Simulation summary

MoSi2(10-11) surface reaction MoO2Br2* → MoO2Br* + Br* (hexagonal crystal structure, Si-terminated slab)
functional: harmonic transition-state theory on r²SCAN+rVV10//rev-vdW-DF2
remark: the same calculation in rev-vdW-DF2 missed its lab check on barriers; the surface itself rearranges
log₁₀(k_−1/s⁻¹), reverse step, per site with θ = 1 for each reacting adsorbate, T = 300 °C: 7.3

C2H4 on amorphous SiO2 with 4.1 OH/nm², undissociated, 0.69 molecules/nm²
functional: r²SCAN+rVV10
remark: one small patch, and a learned potential made the glass; the surface is metastable, as it has a lower form; at best metastable, as a reacted form is lower in r2SCAN+rVV10
distortion energy of the surface on adsorption: 0.03 eV
adsorbate strain energy (distortion/interaction analysis): 0.00 eV
interaction energy of the deformed adsorbate and surface: -0.44 eV
nonlocal dispersion contribution to the adsorption energy: -0.15 eV
change in vibrational zero-point energy (ZPE) due to adsorption: 0.04 eV
ω_max of the adsorbate (harmonic): 3225 cm⁻¹